r2SCAN meta-GGA gives ReAgKBrCl5 (space group P1) a volume of 29 Å³/atom.

vdW-DF-cx gives the (010) facet of NbSi2C3 (space group Imm2) (9.7-Å-thick slab) (remark: doubtful: it includes the strain energy of another functional's geometry) a surface energy of 2.1 J/m2.

r2SCAN meta-GGA predicts that the V_Ti^{0} defect in Ti3N (space group P6322) (in the nitrogen-rich limit, using a cell of 24 atoms) has a formation energy of 2.4 eV.

DFT (PBEsol) predicts that the (100) facet of IrNb8 (space group I4/mmm) (19.4-Å-thick slab) has a work function of 3.8 eV.

DFT (PBEsol) predicts that vanadium on the Ti site (next to 2 Al, 12 Co and 2 Ti) in AlCo8TaTi2 (space group Pmm2) (1 of 4 replaced) has a density of states within about 0.4 eV of the Fermi level of 1.397 states/eV per atom, a spin polarisation near the Fermi level of -10.59 %, a net spin moment of the cell of 3.946 μB and a largest spin moment on one atom of 0.318 μB.

r2SCAN meta-GGA gives Ir9ZrHf2 (space group P4/mmm) a formation energy of -0.8 eV/atom.

r2SCAN+rVV10 gives the (10-10) surface of BaLa2Se3 (space group P-3m1) (11.3 Å film) a work function of 3.4 eV.

SOGGA predicts that the (110) surface of Ti2TaNi (space group P4/mmm) (4.2 Å film) has a surface energy of 2.3 J/m2.

r2SCAN meta-GGA gives the Pd_Ni defect (next to 4 Al, 4 Ni, 2 Ru and 4 Ti) in Al3Ni2Ru3Ti2 (space group P4mm) (1 of 8 replaced) a lattice constant a of 3.034 Å, a lattice constant c of 14.55 Å, a mean distance from the doped site to its 14 nearest neighbours of 2.790 Å and a change in volume per atom of 0.843 %.

vdW-DF2 predicts that Ru4Fe2Ti3Si3 (space group Imm2) has a theoretical band gap of 0.2 eV.

HISS gives the (100) facet of Mo4WNb2 (space group Fmm2) (6.3-Å-thick slab) (remark: doubtful: it includes the strain energy of another functional's geometry) a surface energy of 3.8 J/m2.

DFT (PBEsol) gives the V_C^{0} defect in CoLaC (space group P42/mmc) (24-atom host supercell) a spin polarisation near the Fermi level of -5.44 %, a net spin moment of the cell of 1.481 μB and a largest spin moment on one atom of 0.398 μB.

HSE06 hybrid DFT predicts that the In_Sn defect (next to 1 Ge and 3 Sn) in Sn5Ge7 (space group P3) (1 of 15 replaced) has a substitution energy of 0.4 eV.

HSEsol predicts that Ga substituting for B in AlB2-type MgB2 (space group P6/mmm) (1 in 48) has a density of states within about 0.4 eV of the Fermi level of 0.184 states/eV per atom.

DFT (PBEsol) predicts that the (11-20) surface of HgZn2S2Se (space group P3m1) (9.9 Å film) has a surface energy of 0.3 J/m2.

DFT (PBEsol) gives the Sb_Pb defect (site 2 of 2) in PTO (space group C2/c) (1 of 8 replaced) a lattice constant a of 11.29 Å, a lattice constant b of 10.37 Å, a lattice constant c of 5.980 Å, a mean distance from the doped site to its 4 nearest neighbours of 2.100 Å and a change in volume per atom of -0.802 %.

r2SCAN meta-GGA gives the (001) facet of Cr2V (space group I4/mmm) (8.6-Å-thick slab) (remark: doubtful) a density of states within about 0.2 eV of the Fermi level of 0.625 states/eV per atom, a spin polarisation near the Fermi level of 3.28 % and a largest spin moment on one atom of 2.970 μB.

r2SCAN meta-GGA gives SnCd3Te4 (space group I-42m) a theoretical widest gap near the Fermi level of 0.924 eV and a theoretical gap between filled and empty levels of 0.924 eV.

HSE06+D3(BJ) gives an atomically thin sheet of SbSe (space group C2/m) (N = 3 layers) (remark: doubtful) a theoretical band gap of 0.2 eV.

DFT-LDA predicts that the (11-20) facet of AgLaSeTe (space group R-3m) (9.5-Å-thick slab) has an ionization energy of 4.9 eV.

HSE06 hybrid DFT predicts that the Nb_Sc defect (next to 8 Sc and 4 Zr) in ZrSc4Mg (space group P4/mmm) (1 of 16 replaced) has a density of states within about 0.4 eV of the Fermi level of 0.932 states/eV per atom.

DFT-LDA gives the (110) facet of ordered In0.5Al0.5S (space group C2/m) (10.1-Å-thick slab) a surface energy of 0.7 J/m2.

AM05 predicts that Ru substituting for Pd in kotulskite (PdTe) (space group P63/mmc) (1 in 16) has a density of states within about 0.4 eV of the Fermi level of 0.571 states/eV per atom.

r2SCAN+D4 predicts that the La_Ba defect in AuSrBa2 (space group P4/mmm) (1 of 16 replaced) has a density of states within about 0.4 eV of the Fermi level of 0.985 states/eV per atom.